First-principles data

compound, system, functional, remark, result
"a-SiOCN (11 at.% H, Si40O40N18C10H14 supercell)", "reaction Si-C + CH3OH → Si-OCH3 + H-C of one molecule with one Si-C bond, at one 1.98 Å bond picked for a low transition state and for a low product, with the attacked Si bonded to 2 O, 1 N and 1 C, and the leaving C to 2 H and 2 Si at angles of 97°, 109° and 140° to the bond, at the transition state", r²SCAN+rVV10, the glass is a bond-switching model, Bader charge of the attacked Si 3.06 e; Bader charge of the leaving C -1.21 e; Bader charge of the molecule's O -1.32 e; Bader charge of the transferred H 0.67 e
"a-SiOₓ (x = 1.75, Si40O70 model)", "reaction Si-Si + HCl → Si-Cl + H-Si of one molecule with one Si-Si bond, at one 2.34 Å bond picked as typical, with the attacked Si bonded to 3 O and 1 Si, and the leaving Si to 3 O and 1 Si at angles of 102°, 115° and 120° to the bond, before the molecule comes", r²SCAN+rVV10, the glass is a bond-switching model, Bader charge of the attacked Si 2.53 e; Bader charge of the leaving Si 2.37 e
non-crystalline Zn2SiO4, "reaction Si-O + NH3 → Si-NH2 + H-O of one molecule with one Si-O bond, a single Si–O bond of 1.6 Å picked for a low-lying TS, where the attacked Si has 4 O neighbours and the leaving O has 1 Si and 1 Zn, inclined at 109° to the bond, with the molecule nearby before it reacts", r²SCAN+rVV10, a learned potential made the glass; other bonds change too, Bader charge of the attacked Si 3.22 e; Bader charge of the leaving O -1.49 e; Bader charge of the molecule's N -1.32 e; Bader charge of the transferred H 0.49 e